Simulation summary

formula & case & functional & ZPVE [eV] \\
\hline
gaseous Ir(hfac)(C2H4) & name: (ethylene)(hexafluoroacetylacetonato)iridium & ωB97X-D3(BJ) & 3.352 \\